DFT results

Within HSE, AuSi₄ (space group Ccce, no. 68) is found to have a volume per atom of 16.1 Å3/atom. Within MACE-MPA-0 (machine-learned potential), MnFeCo4Ga2 (space group R3m) (+3.6% biaxial strain in the (11-20) plane) is found to have a volume per atom of 12.4 Å3/atom. Within GGA-PBEsol, As₃Ba₂Mn₂PRh₂ (space group C2, no. 5) is found to have a volume per atom of 19.9 Å3/atom. xenon (space group Fm3̄m, no. 225) was studied in HSE06+D3, where its volume per atom equals 72.0 Å3/atom.